{"formula": "zinc-blende CdTe", "sg": "F-43m", "case": "interstitial B", "xc": "r2SCAN+rVV10", "B–Te nearest-neighbour bond length for charge +3 [Å]": 2.20, "B–Cd nearest-neighbour bond length for charge +1 [Å]": 2.14, "B–Te nearest-neighbour bond length for charge 0 [Å]": 2.07, "B–Te nearest-neighbour bond length for charge -1 [Å]": 2.14}
{"formula": "Mg3CdTe4", "sg": "P-43m", "case": "B on Te's site, an ordered alloy", "xc": "r2SCAN+rVV10", "B–Te nearest-neighbour bond length for charge +4 [Å]": 2.29, "Δr(B) from the lattice site, q = +4 [Å]": 2.99, "B–Cd nearest-neighbour bond length for charge +3 [Å]": 2.21, "Δr(B) from the lattice site, q = +3 [Å]": 2.89, "B–Te nearest-neighbour bond length for charge +2 [Å]": 2.28, "Δr(B) from the lattice site, q = +2 [Å]": 2.15}